Computed values

DD-RSH-CAM gives ordered CsYS<sub>1.5</sub>Te<sub>0.5</sub> (space group P3m1, no. 156) ((0001) in-plane biaxial strain of -1.5%) a calculated band gap of 1.98 eV.
DFT-PBEsol gives ordered Al<sub>0.5</sub>Ga<sub>0.5</sub>SbO<sub>4</sub> (space group P2, no. 3) ((001) in-plane biaxial strain of +1%) (remark: without LO-TO splitting) a highest zone-center phonon frequency of 747 cm-1.
DFT-PBEsol gives Cd3BiBr2Cl (space group Pm) (remark: without LO-TO splitting) a highest zone-center phonon frequency of 238 cm-1.
CAM-B3LYP predicts that ScLiRb<sub>2</sub>Cl<sub>6</sub> (space group Fm-3m, no. 225) has a calculated band gap of 8.52 eV.
optB86b-vdW predicts that Sc2RhNi (space group P4/mmm) (remark: without LO-TO splitting) has a highest zone-center phonon frequency of 304 cm-1.
CAM-B3LYP gives MgCaSrTe<sub>3</sub> (space group C2/c, no. 15) a calculated smallest direct gap of 5.103 eV, a shear modulus (Hill average) of 23.40 GPa, a Young's modulus (Hill average) of 58.62 GPa, a Poisson's ratio (Hill average) of 0.253, a longitudinal speed of sound in a polycrystal of 3.940 km/s and a transverse speed of sound in a polycrystal of 2.267 km/s.
HSE06+D3(BJ) gives ordered BiClI<sub>1.5</sub>Br<sub>0.5</sub> (space group P1, no. 1) a lowest optical phonon at the zone centre (negative if imaginary) of 34.50 cm⁻¹.
HSE06+D3 predicts that O1-NiO2 (space group P-3m1) (-1.6% uniaxial strain along [1-100]) has a volume of 10.0 Å³/atom.
DFT-HSE06 gives ZnSr<sub>2</sub> (space group I4/mmm, no. 139) a bulk modulus of 17 GPa.
r2SCAN+SOC predicts that AlAg<sub>3</sub>La<sub>2</sub> (space group Cm, no. 8) has a density of states within about 0.2 eV of the Fermi level of 0.697 states/eV per atom.
MACE-MPA-0 (machine-learned potential) gives ordered FeAl<sub>0.5</sub>Ga<sub>1.5</sub>O<sub>4</sub> (space group R-3m, no. 166) (remark: not the ground state) a bulk modulus of 168 GPa.
DFT-r2SCAN gives CsFr<sub>2</sub>HF<sub>2</sub> (space group C2/m, no. 12) a mean distance from Fr to its 6 nearest neighbours of 3.114 Å and a mean distance from Cs to its 6 nearest neighbours of 3.104 Å.